Calculated properties

crystal, symmetry, system, theory, remark, result
PtNi₃Sn₄, R3m, -, DFT-PBE, -, atomic volume 17.8 Å3/atom
GeTe, -, 2D sheet, rSCAN, -, direction-averaged hole mass mh (harmonic mean) 0.159 m_0
TiVO₄, P2₁/c, "-2.4% uniaxial strain along [100], other dimensions held", DFT (LDA), -, density of states within about 0.4 eV of the Fermi energy 0.439 states/eV per atom; spin polarisation in the vicinity of the Fermi level 74.64 %; largest on-site spin moment 0.859 μ_B
Cd2SSe, Cm, -, DFT-PBE, -, atomic volume 27.9 Å3/atom
Pt2NCl, P-4m2, -0.8% biaxial strain in the (001) plane, DFT-HSE06, -, computed electronic band gap 0.00 eV
Eu₃MnFeC₆, P6₃/m, -, PBE+U, -, "computed gap between occupied and unoccupied bands at the sampled k-points (may overestimate the band gap, reported as 0 below 0.1 eV) 0.00 eV"
RbLiBi₂O₆, R3, -, MACE-MPA-0 (machine-learned potential), -, frequency of the lowest Γ-point optical mode (negative values denote imaginary frequencies) 86.39 cm^-1
Pb₂TiSnO₆, Amm2, +6.75% shear strain between [001] and [010], PBEsol+U, doubtful, direction-averaged hole mass mh (harmonic mean) 0.750 m_0